First-principles data

GGA-PBEsol gives CuRuWTi in P4mm, no. 99 a mean atomic volume of 14.1 A^3/atom.